formula & space group & case & method & remark & result & expt. \\
\hline
MnTe (manganese monotelluride) & P4/nmm, No. 129 & at the lattice parameters of CoTe & LDA & - & density of states within about 0.2 eV of the Fermi level 0.759 states/eV per atom; mean Fermi velocity 2.698 10⁵ m/s; spin polarisation near the Fermi level 34.18 %; largest spin moment on one atom 1.640 μB & unstrained MnTe (NiAs type, P63/mmc): ordered moment = 5 μB (for Mn) \\
C$_{8}$H$_{6}$Te$_{2}$ & P2$_{1}$/c, No. 14 & - & rVV10 & - & bulk modulus 13 GPa & - \\
Bi$_{3}$PbO$_{7}$ & C222$_{1}$, No. 20 & - & OFR2 & doubtful: the average over energy may be far from the value at the Fermi level itself, and can even change the other way & density of states within about 0.4 eV of the Fermi level 0.298 states/eV per atom & - \\
As$_{2}$Se$_{3}$ (diarsenic triselenide) & C2/m, No. 12 & under an applied pressure of 3 GPa & MS-B86bl & - & hole mass (harmonic mean over directions) 0.261 m_e & - \\